DFT results

TiAlN$_{2}$ (I4$_{1}$/amd, #141), iodine trapped by the titanium vacancy, I next to 6 N and 3 Ti, one Al atom moved from its own site to a site of Ti
functional: RPBE on rescaled r²SCAN geometries
remark: not checked against measurements; the small cell strains the interstitial, raising its energy; the lone vacancy reconstructs, with one Al atom moved from its own site to a site of Ti
interstitial I–vacancy binding energy without zero-point correction (positive = attractive): 3.78 eV
energy released when the vacancy captures an interstitial I atom (positive if exothermic, with r²SCAN zero-point correction): 3.79 eV